compound & system & theory & result \\
\hline
the transition state of the gas-phase oxidative addition IrCl(CO)3 + SiH2Cl2 → IrH(SiHCl2)Cl(CO)3 & singlet path & ωB97X-D3(BJ) & magnitude of the imaginary frequency 71 cm-1; total Hirshfeld charge on the first reactant's atoms 0.00 e \\
the transition state of the gas-phase abstraction GeH4 + NH2 → GeH3 + NH3 & doublet path & ωB97X-D3(BJ) & magnitude of the imaginary frequency 517 cm-1; total Hirshfeld charge on the first reactant's atoms 0.04 e; net spin population on the first reactant's atoms 0.26 \\
transition state of the gas-phase protolysis Sc(Me-amd)3 + CH3OH → Sc(Me-amd)2(CH3O) + HMe-amd & singlet path; HMe-amd: N,N'-dimethylacetamidine, Me-amd: N,N'-dimethylacetamidinate & ωB97X-D3(BJ) & magnitude of the imaginary frequency 15 cm-1; total Hirshfeld charge on the first reactant's atoms -0.02 e \\
the transition state of the gas-phase protolysis Ir(acac)(CO)2 + (CH3)2NNH2 → Ir(CH3N(CH3)NH)(CO)2 + Hacac & singlet path; Hacac: acetylacetone (enol), acac: acetylacetonate & ωB97X-D3(BJ) & magnitude of the imaginary frequency 92 cm-1; total Hirshfeld charge on the first reactant's atoms 0.07 e \\